## elemental silicon [Fd3̄m], ordered substitutional alloy with Ge occupying 1/2 of the Si sites, neutral SiGe cell of symmetry F-43m, in shear on (111) along [11-2], other stresses relaxed
r²SCAN results
normal strain εn across the shear plane at γ = 21%: 0.2 %
normal strain εn across the shear plane at γ = 24.5%: 0.1 %
normal strain εn across the shear plane at γ = 28%: 0.0 %
normal strain εn across the shear plane at γ = 31.5%: -0.3 %
normal strain εn across the shear plane at γ = 35%: -0.7 %
normal strain εn across the shear plane at γ = 38.5%: -1.0 %

## cyclo[CCH₂CH₂CHCHCH₂CH₂CH]* → cyclo[CCH₂CH₂CHCHCHCH₂CH]* + H* on Rh(211)
r2SCAN+rVV10//rev-vdW-DF2 results
remark: the same calculation in rev-vdW-DF2 missed its lab check; the slab's lower magnetic state isn't used
forward barrier Ea,fwd, referenced to the adsorbed reactant: 0.47 eV